Calculations on the cadmium telluride (010) surface (Pbca) (18.4 Å thick film) with r2SCAN+D3(BJ) (remark: doubtful: it includes the strain energy of another functional's geometry) yield a specific surface energy of 0.3 J/m2.
With r2SCAN+SOC, we obtain for the (10-10) surface of HfMo2N3 (P6322) (4.3 Å film) (remark: doubtful: it includes the strain energy of another functional's geometry) a specific surface energy of 2.6 J/m2.
With OFR2, we obtain for the (0001) surface of Mg6In8Ga (R-3) (12.2 Å film) (remark: doubtful: it includes the strain energy of another functional's geometry) a specific surface energy of 0.4 J/m2.
With r²SCAN, we obtain for a (100)-oriented surface of scandium platinum silicide (ScPt2Si2) (P4/nmm) (11.6 Å thick film) a specific surface energy of 1.6 J/m2.
Calculations on a (110)-oriented surface of francium nickel telluride (Fr2Ni3Te4) (Fmmm) (11.4 Å thick film) with GGA-PBEsol yield a specific surface energy of 0.6 J/m2.
With r²SCAN, we obtain for a (110)-oriented surface of barium strontium silicide (BaSrSi) (F-43m) (13.6 Å thick film) a specific surface energy of 0.6 J/m2.
With GGA-PBEsol, we obtain for the (001) surface of Pt5P2 (C2/c) (3.7 Å film) a specific surface energy of 1.6 J/m2.
With r²SCAN, we obtain for a (110)-oriented surface of strontium manganese tin oxide (Sr2Mn2SnO8) (C2/m) (15.5 Å thick film) a specific surface energy of 0.9 J/m2.